compound, system, method, principal ¹³C hyperfine value (smallest in size) [MHz], principal ¹³C hyperfine value (middle in size) [MHz], principal ¹³C hyperfine value (largest in size) [MHz], core-polarization part of the isotropic ¹³C hyperfine coupling [MHz]
diamond (C), "boron-sulfur pair (B_C–S_C), charge 0, spin 1/2, about Cs symmetry, nucleus: C with 3 C at 1.51 to 1.54 Å and 1 S at 1.76 Å, 1.76 Å from the atom with the most spin", hybrid DFT (HSE06), 109, 109, 128, -4.63